Simulation summary

## Hf2TiS3Se3, two-dimensional crystal, both in-plane lattice constants changed by +3%
GGA-PBE results
remark: doubtful
electron affinity: 5.30 eV

## Zr3Cu2Zn in Fd-3m, at 3 GPa
PET-MAD-S 1.6 (machine-learned potential) results
volume: 16.9 Å³/atom

## AlTiGeN in P-6m2, at 1.5 GPa
DFT-LDA results
volume: 15.0 Å³/atom

## Ta2Ag in P-3m1, with the lattice vectors of Mo2Ag
GGA-PBE results
resistivity times mean free path, ρλ (in the basal plane): 10.40 10⁻¹⁶ Ω m²
resistivity times mean free path, ρλ (along c): 4.476 10⁻¹⁶ Ω m²

## Na5AgMn3O6 in C2/c
PBE+U results
formation energy: -1.55 eV/atom

## LiNbS3 in R3c, +1.5% biaxial strain in the (0001) plane
GGA-PBE results
strain normal to the (0001) plane: -1.113 %

## InBNBi in Cm, with the lattice vectors of InBNSb
rev-vdW-DF2 results
calculated band gap: 0.00 eV

## Al3PAs2 in Imm2, +2% axial strain along [010] at fixed cross-section
PBE0@PBE results
calculated band gap: 2.74 eV